DFT results

the reaction BHCl* → BCl* + H* on Ir(111) | rev-vdW-DF2 (remark: this method missed its lab check; the saddle is mainly another motion than the bond's breaking) | Ea from the adsorbed reactant: 0.13 eV
one adsorbed Ni atom on the bare (110) surface of GaAs, surface reaction allowed | HSE06+D3(BJ)//r2SCAN+rVV10 (remark: the same calculation in r2SCAN+rVV10 missed its lab check; an atom lies within the surface; it reacts with the surface, and a lower structure may well be missing) | energy required to remove the adatom from the surface to vacuum as a free atom: 2.92 eV